DFT (PBEsol) run on chalcopyrite zinc germanium arsenide (space group I4̄2d), under uniaxial strain of -3% in the [100] direction, other dimensions fixed finished: lowest optical phonon at the zone centre (negative if imaginary) = 62.29 cm⁻¹
r2SCAN+SOC run on Be2Zn2TeSe3 (space group Pm), +2% biaxial strain in the (100) plane finished: calculated band gap = 1.80 eV